{"formula": "O vacancy with added 2 Cl near the interface of SiO2 on Si(001) (model 2)", "case": "0.8 Å into the Si from interface 1", "xc": "HSE06", "remark": "one site in one model; shallow levels aren't counted; includes a wider rearrangement of the stack", "charge state stable for all Fermi levels in the Si band gap [e]": 0.00}